wurtzite GaN (P63mc), Sc on Ga's site next to Si on Ga's site, charge +1, C1 symmetry, local vibrational mode: the 2nd highest of 7, mainly a stretch of N-Si; r²SCAN; harmonic wavenumber 790 cm-1; harmonic wavenumber (³⁰Si in place of ²⁸Si at the defect's Si) 784 cm-1; harmonic wavenumber (¹⁵N in place of ¹⁴N at an N 1.77 Å from the defect's Si) 776 cm-1